## Bi2 Sn1 Te4 (space group R$\bar{3}$m, No. 166)
HSE06+D3 results
calculated bandgap: 0.61 eV

## Ac2 O7 Ti2 (space group Cmc2$_1$, No. 36)
r2SCAN results
calculated bandgap: 3.28 eV

## BaIn2P2 (space group R-3m)
HSE06 results
calculated bandgap: 0.70 eV

## ordered KNaSnSbI$_{0.5}$Br$_{0.5}$ (space group R3m, No. 160)
HSE06+D3 results
calculated bandgap: 1.69 eV

## As2 Ga3 Li1 Se2 (space group P$\bar{4}$m2, No. 115)
r²SCAN+rVV10 results
calculated bandgap: 1.26 eV

## Na4 O5 W1 (space group P$\bar{1}$, No. 2)
HSE06 results
calculated bandgap: 5.10 eV

## Br4 Cl2 Fe4 O10 Pb1 Sr6 (space group P$\bar{4}$m2, No. 115)
r²SCANh results
calculated bandgap: 2.41 eV

## Li2 S3 Sn2 (space group R$\bar{3}$m, No. 166)
r²SCAN+rVV10 results
calculated bandgap: 0.69 eV

## Al1 F4 N1 O1 (space group Pmmn, No. 59)
HSE06 results
calculated bandgap: 4.47 eV

## F12 Ge1 S2 (space group Pnnm, No. 58)
HSE06 results
calculated bandgap: 7.01 eV

## ordered Ga$_{0.25}$Al$_{0.75}$Sb (space group I$\bar{4}$2m, No. 121)
r²SCAN+rVV10 results
calculated bandgap: 1.13 eV

## TaV5C4 (space group C2/m)
r2SCAN results
calculated bandgap: 0.00 eV